Calculations on Lu₃HgN in Pm3̄m with r2SCAN yield a ħω_p of 0.46 eV, a v_F,rms of 1.55 ×10⁵ m/s and a product of resistivity and mean free path of 378 ×10⁻¹⁶ Ω m². Calculations on BaCu₃ in R3̄m with r2SCAN yield a ħω_p of 4.13 eV, a v_F,rms of 5.94 ×10⁵ m/s, a product of resistivity and mean free path of 18.8 ×10⁻¹⁶ Ω m², an ω_p,min of 2.17 eV, an ω_p,max of 4.82 eV and a resistivity scaling figure of merit ρλ for the best axis of 14.9 ×10⁻¹⁶ Ω m². With r2SCAN, we obtain for ZrNb₂W in P4/mmm a ħω_p of 6.14 eV, a v_F,rms of 4.36 ×10⁵ m/s, a product of resistivity and mean free path of 6.49 ×10⁻¹⁶ Ω m², an ω_p,min of 5.21 eV, an ω_p,max of 6.55 eV and a resistivity scaling figure of merit ρλ for the best axis of 5.55 ×10⁻¹⁶ Ω m². With r2SCAN, we obtain for HoCo4B4 in P42/nmc a ħω_p of 2.11 eV, a v_F,rms of 2.15 ×10⁵ m/s, a product of resistivity and mean free path of 27.0 ×10⁻¹⁶ Ω m², an ω_p,min of 1.37 eV, an ω_p,max of 2.40 eV and a resistivity scaling figure of merit ρλ for the best axis of 22.0 ×10⁻¹⁶ Ω m².